crystal; case; theory; remark; nuclear quadrupole interaction constant C_Q(¹¹⁵In) [MHz]
amorphous phase of In-Ga-Zn-O with 2:3:1 cation stoichiometry; "In atom (bonded to 6 O; 3.63 Å from the defect) at an O vacancy holding one H (charge -1; as H on metal; the missing O was bonded to 1 In and 2 Ga; nearest metals Ga at 2.0 Å, In at 2.1 Å, Ga at 2.2 Å, Ga at 2.6 Å and Ga at 3.4 Å)"; LAK on r2SCAN geometries; "such values missed their lab check, which had only other elements; a learned potential made the glass; it may ionize in a larger cell; metals trap two of the electrons, and in HSE06 such forms are almost never as stable as charge +1"; -104
amorphous In-Zn-O with In:Zn = 2:1; In atom (bonded to 5 O at 2.04 to 2.24 Å) (the lower in coupling of 2 such), defect-free, quenched sample 2; LAK on r2SCAN geometries; "such values missed their lab check, which had only other elements; a learned potential made the glass"; 110